First-principles data

Task: estimate the DFT-PBE result for Bi1 Pr3 Te3 in R3c, no. 161 (remark: 4f moments left out).
Answer: net magnetic moment 0.0 μB/atom

Task: estimate the DFT-r2SCAN result for MgB2O4 in Pc.
Answer: net magnetic moment 0.0 μB/atom

Q: What does r2SCANh give for beryllia (BeO) in F-43m, no. 216?
A: The net magnetic moment is 0.0 μB/atom.

Q: What does r2SCAN+U give for Cr1 Ga1 O6 W1 in P321, no. 150?
A: The net magnetic moment is 0.0 μB/atom.